At the PBEsol level, Sn substituting for Al (next to 8 Al, 2 Cu and 2 Ti) in TiAgCuAl9 (space group P4mm) (1 in 36) shows a substitution energy E_sub of 0.48 eV.
At the MACE-MPA-0 (machine-learned potential) level, selenium substituting for oxygen in pyrite-type lead dioxide (sublattice concentration 1/16) shows a substitution energy E_sub of 2.45 eV.
According to SevenNet-0 (machine-learned potential), germanium substituting for indium (next to 8 In and 4 Y) in YScIn6 (space group P4/mmm, #123) (sublattice concentration 1/24) has a substitution energy E_sub of -0.06 eV.
At the HSE06 level, Ag substituting for Mg in MgCdZn2Se4 (space group I-42m) (1 in 5) (remark: doubtful: a missing or small moment may come from starting with too little spin, or none) shows a substitution energy E_sub of 3.62 eV.
At the vdW-DF3-opt1 level, zinc on a lattice site in bcc niobium (sublattice concentration 1/32) shows a substitution energy E_sub of -0.01 eV.
According to PBEsol, manganese substituting for titanium in TiTa6W (space group Pm-3, #200) (sublattice concentration 1/4) has a substitution energy E_sub of 0.03 eV.
According to r2SCAN+rVV10, tantalum substituting for titanium (site 1 of 2) in Ti2MoC3 (space group Pnma, #62) (sublattice concentration 1/16) (remark: doubtful: it includes the strain energy of another functional's geometry) has a substitution energy E_sub of 0.65 eV.
At the SevenNet-0 (machine-learned potential) level, fluorine substituting for oxygen in SrHOBr (space group C2/m, #12) (sublattice concentration 1/8) shows a substitution energy E_sub of 0.62 eV.
At the HSE06 level, Rh substituting for Nb in delta′-NbN (space group P63/mmc) (1 in 18) shows a substitution energy E_sub of 4.03 eV.
At the HSE06 level, V substituting for Nb (site 2 of 2) in Ta2Nb3CN4 (space group P-6m2) (1 in 12) shows a substitution energy E_sub of 0.45 eV.
At the PET-OMAD-S (machine-learned potential) level, silicon substituting for gallium (site 5 of 6) in Ga6AlSb7 (space group P1, #1) (sublattice concentration 1/12) shows a substitution energy E_sub of 0.71 eV.
At the HSE06 level, gold substituting for silver (next to 10 Ag) in ScAg5 (space group P4/mmm, #123) (sublattice concentration 1/20) shows a substitution energy E_sub of -0.16 eV.